Simulation summary

Q: What does RPBE//rev-vdW-DF2 give for the splitting of SiCl3N(CH3)2* into N(CH3)2* and SiCl3* on the tetragonal WSi2(112) surface with silicon as the outermost layer (remark: only an estimate, as no saddle converged)?
A: The apparent activation energy relative to the gas-phase reactant is 1.64 eV.

Task: estimate the DD-PBE0 on HSE06 geometries result for an O monovacancy paired with a substitutional Cu impurity at the Zn site (VO–CuZn) in wurtzite ZnO (P63mc, no. 186) (charge +2, spin 1/2, about Cs symmetry, nucleus: Zn with 4 O at 1.95 to 2.01 Å, 3.15 Å from the atom with the most spin, mean of 2 alike) (remark: the isotropic part lacks core polarization).
Answer: ⁶⁷Zn isotropic hyperfine interaction A_iso 0.65 MHz and Zn-67 anisotropic HFCC A_dip (A∥ = A_iso + 2A_dip) 0.75 MHz

Task: estimate the LAK + Landauer transport result for P substituting for Si at the (131) twin boundary in C54 TiSi2 (1.37 solute atoms per nm², with a the shortest axis and c the longest) (remark: the same calculation in r2SCAN missed its lab check on pure metals' clean boundaries; may not be converged).
Answer: impurity-induced excess boundary resistance (resistance × area) 0 fΩ m², specific resistance 1.90 fΩ m², average electron reflection coefficient 54.5 % and specific Landauer conductance (per unit area) 0.2860 ×10¹⁵ S/m²

Q: What does r²SCAN molecular dynamics give for the recoil ejection of AlF from the surface of fluorinated α-Al2O3(0001), with 15.3 bridging F per nm² (kick along the outward normal to the group AlF as a whole with ligands that it shared with its neighbours, which has 3 Al-O, 2 Al-F and 1 F-Al bonds to the surface and whose Al lies 0.84 Å below the highest atom, 1.37 nm² cell at 0 K, one trajectory after a recoil of 7.416 eV) (remark: may be off, as the trajectory didn't conserve energy well)?
A: The normal component of the AlF kinetic energy after 154.67 fs is 0.21 eV.

Q: What does r²SCAN+rVV10 give for the reaction O-Hf(C5H5)(NMe2)2* + H2S → O-Hf(C5H5)(NMe2)(SH)* + HNMe2 (co-reactant's ligand exchange; following O-H* + HfCp(NMe2)3 → O-Hf(C5H5)(NMe2)2* + HNMe2; the grafted Hf is bonded to one O of the surface) on α-cristobalite SiO2(101) with single silanols (one OH per surface Si) at 4.9 per nm² (A = 1.63 nm² per surface cell)?
A: The ΔE_ZPE of the intrinsic activation barrier (adsorbed state → TS) is -0.07 eV, the ΔE_ZPE of the TS with respect to the separated reactants is 0.00 eV, the ZPE contribution to the adsorption energy of the precursor state before reaction is 0.07 eV and the ZPE correction to the reaction energy, separated reactants → separated products is 0.11 eV.

Task: estimate the r²SCAN result for the polar Pca2₁ phase of ZrO2 with 9.38 cat.% Mg and compensating vacancies on 4.69% of O sites (zero stress, single Zr29Mg3O61 SQS, single domain, axis 1 ∥ long axis, axis 3 ∥ P (fluorite reference)) (remark: not checked against measurements; a more distorted form of the stress-free polar phase is lower).
Answer: piezoelectric charge coefficient (d31) 0.5 pm/V, piezoelectric charge coefficient (d32) -2.8 pm/V, piezoelectric charge coefficient (d15) 2.0 pm/V and piezoelectric charge coefficient (d24) 15.0 pm/V

Task: estimate the RPBE ΔSCF on r²SCAN+rVV10 geometries result for an F atom (bonded to Mo; F-Mo 1.83 Å; one of 2 alike) of intact adsorbed MoF6 on adsorbate-free Cu(111) (θ = 1.14 nm⁻²) (remark: its lab check passed, but had no case like this; a charge-transfer final state, so the main line may lie higher).
Answer: fluorine 1s electron binding energy below the Fermi level after calibration against a single experimental peak 683.48 eV

Task: estimate the DFT-LDA result for perovskite SrTiO3 with 1 Sc for Ti and 1 Ta for Ti in 8 formula units (lowest arrangement found, stress-free, space group Cm, pseudocubic axes a ≤ b ≤ c) (remark: not checked against measurements; functionals give different space groups).
Answer: unit-cell edge length a 3.881 angstrom, unit cell parameter b 3.890 angstrom, c 3.890 angstrom, unit-cell volume per formula unit (V/Z) 58.72 Å3, ⟨B–X–B⟩ angle (B = octahedral cation, X = bridging anion) 167.6 deg and largest absolute difference between a cell angle and 90° 0.3 deg

Task: estimate the (RPA+rSE)@PBEsol//r²SCAN+rVV10 result for the reaction HBr(g) → HBr(surface, split or whole) on initially bare monoclinic ZrO2(-111), after adsorbing 0.8 HBr per nm² (1.33 nm² cell) (remark: not checked against measurements; rSE may overbind here).
Answer: coverage-averaged reaction energy, 0 → this coverage -2.11 eV

Q: What does HSE06 (relaxed in HSE06) give for an interstitial O2 molecule in a-InGaO with In:Ga = 3:1 (site bordering a void, geometry at charge 0: spin-triplet O2, one O without metal bonds, the other with d(O–In) = 2.49 Å) (remark: a learned potential made the glass; not checked against measurements, and a related check on crystals missed; one site in one model)?
A: The effective correlation energy U_eff is 0.34 eV.

Q: What does LAK + Landauer transport give for C at the (3 -4 0)/(2 -11 10) Σ75 asymmetric GB (52.2°) of fcc Ir (lowest-energy solute arrangement identified, 1.8 per nm²) (remark: the same calculation in r2SCAN missed its lab check on pure metals' clean boundaries)?
A: The impurity-induced excess boundary resistance (resistance × area) is 0.023 fΩ m², the specific resistance is 0.639 fΩ m², the electron reflection coefficient R (mean), (3 -4 0) side incidence is 56.3 %, the electron reflection coefficient R (mean), (2 -11 10) side incidence is 55.6 % and the specific Landauer conductance (per unit area) is 0.8761 ×10¹⁵ S/m².

Q: What does ωB97X-D3(BJ) give for gaseous MoF4(NH2)⁻ (triplet, anion of: amidotetrafluoromolybdenum)?
A: The highest fluorine atomic spin population (Hirshfeld) is 0.10 and the amido ligand spin population (Hirshfeld) is 0.03.

Q: What does LAK ΔSCF on r²SCAN geometries give for a Zn atom (neighbours O at 1.99, 2.08, 2.14 and 2.21 Å; H at 1.72 Å; nearest metal In at 3.05 Å; 1.72 Å from the defect) at an O vacancy holding one H (charge -1; as H on metal; the missing O was bonded to 2 Ga and 1 Zn; nearest metals Ga at 1.9 Å, Zn at 2.1 Å, Ga at 2.7 Å, Ga at 3.1 Å and Zn at 3.4 Å) in InGaZnO4 with an amorphous structure (remark: not checked against measurements; a learned potential made the glass; it may ionize in a larger cell; metals trap two of the electrons, and in HSE06 such forms are almost never as stable as charge +1; without the cell's charged background, about 0.2 eV higher per unit of positive charge)?
A: The Zn 2p XPS binding energy shift vs. the mean over Zn atoms in the defect-free film is 0.12 eV.

Q: What does r²SCAN+rVV10 give for a shorted capacitor of wurtzite Al0.67Sc0.33N (0001) on Ti-ended TiN(111) and under Ru(0001) (8 cation planes thick, ordered alloy with zigzag chains of the rarer cation, rock-salt TiN and hcp Ru strained to fit the film, abrupt single-domain model, polarized toward the top interface) (remark: not checked against measurements; the bottom electrode is strained by up to 5.6%)?
A: The P⊥(mid-film)/P⊥(bulk) is 105 %.

Task: estimate the ωB97X-D3(BJ) result for gaseous MoBr2(CO)4⁺ (doublet, cation of: dibromotetracarbonylmolybdenum).
Answer: zero-point vibrational energy (ZPVE) 0.931 eV

Q: What does r²SCAN-D4//ωB97X-D3(BJ) give for the gas-phase dissociative electron attachment e⁻ + CH2NHMe → MeN=CH2 + H⁻ (parent molecule: methylaminomethyl radical) (remark: not checked against measurements)?
A: The Eth (thermochemical, 0 K) is 0.97 eV.

Q: What does r²SCAN+rVV10 give for antipolar orthorhombic HfO2 (space group Pbca) with substitutional molybdenum at 6.25% of cation sites and charge-compensating vacancies at 3.12% of cation sites (unstressed, disorder represented by a single Hf29Mo2O64 quasirandom cell)?
A: The ECN of Mo is 5.8, the mean Mo bond length is 1.953 angstrom, the ECN of Hf is 6.8, the mean Hf bond length is 2.128 angstrom, the ECN of O is 3.3 and the mean O bond length is 2.109 angstrom.

Q: What does r²SCAN + Kubo-Greenwood on PBEsol geometries give for randomly distributed Zr_Si substitutional defects in ZrSi2 (Cmcm, no. 63) (Si-site fraction 4%, overall site fraction 2.9/100, no phonons, direction-averaged) (remark: not checked against measurements; many defects may have changed form on relaxing)?
A: The ρ0 is 147 μΩ·cm and the residual electrical resistivity normalized by defect concentration is 50 μΩ cm per % of sites.

Task: estimate the rev-vdW-DF2//r²SCAN+rVV10 result for the reaction H* + H* → H2(g) (recombinative desorption) at neighbouring atoms of two dimers in one row (Ge-H and Ge-H) on Si0.5Ge0.5(001)-2×1 with H surface coverage, in-plane lattice constant fixed to that of Si (ε = −2.0%) (A = 2.36 nm² per surface cell) (remark: r2SCAN+rVV10 missed its lab check on barriers; no saddle was found; one random arrangement of the alloy).
Answer: activation energy 1.56 eV

Q: What does HSE give for a vacancy of As in zinc-blende GaAs (F-43m) (charge +2, spin 1/2, about C3v symmetry, nucleus: As with 4 Ga at 2.45 to 2.46 Å, 6.02 Å from the atom with the most spin, mean of 3 alike) (remark: this charge is never the stable one; the isotropic part lacks core polarization; in a test radical the isotropic part was over 25% off the all-electron value)?
A: The smallest-magnitude principal value of the ⁷⁵As hyperfine tensor is 6.37 MHz, the principal HFCC A(⁷⁵As), intermediate in magnitude is 6.54 MHz and the ⁷⁵As A-tensor principal value A3 (ordered by increasing magnitude) is 14.7 MHz.

Q: What does HSE06 on r²SCAN+rVV10 geometries give for a freestanding HfO2 membrane with (100) faces and 6 cation layers, derived from the polar oIII polymorph (Pca2_1) (polar axis [001], Cl-substituted surfaces, 1 O per 25 Å² on each face exchanged for 2 Cl apiece) (remark: not checked against measurements; the k-mesh can miss a band edge)?
A: The χ (bulk CBM, two-surface average) is 3.24 eV.

Task: estimate the r²SCAN+rVV10 result for a free-standing (101) film of 6 cation layers cut from tetragonal (P42/nmc) HfO2 (indexed on a 3.6 × 3.6 × 5.2 Å cell, 1×2 cell, bare, doped with 1 Si for Hf per 89 Å² cell, dopants in the second cation layer) (remark: this method missed its lab check).
Answer: Si segregation energy relative to the slab centre (negative if favourable) -0.242 eV per Si

Q: What does r²SCAN+rVV10 give for a free-standing (011) film of 8 cation layers cut from polar orthorhombic (Pca21) Hf0.5Zr0.5O2 (polar axis c, Hf and Zr in alternate planes, with 1 × (O²⁻ added on the positive face and O²⁻ taken off on the negative face) per 37 Å² cell) (remark: not checked against measurements; includes the effect of the field from its faces' net charge; it may have no barrier to the lower form; rough, as the bare film leaves this phase; only metastable)?
A: The energy change relative to the bare film per pair of surface charges added (negative = favorable) is 1.628 eV.

Q: What does r²SCAN ΔSCF on r²SCAN+rVV10 geometries give for an F atom (bonded to Si of the surface; the higher in binding energy of 2 such) of reacted F2 (split into 2 × F (on Si)) on amorphous Si3N4 surface with 4.3 NH2 and 4.3 NH groups per nm² (θ = 0.86 nm⁻²) (remark: not checked against measurements; one small patch, and a learned potential made the glass; the surface is metastable, as it has a lower form; other products may be lower)?
A: The F 1s XPS chemical shift referenced to the F-bonded F atom of gas-phase F2 is -6.71 eV, the initial-state contribution to the F 1s core-level shift relative to F bonded to F in gas-phase F2 is -4.41 eV and the final-state effect on the fluorine 1s core-level shift from fluorine bonded to another F atom in an isolated F2 molecule is -2.30 eV.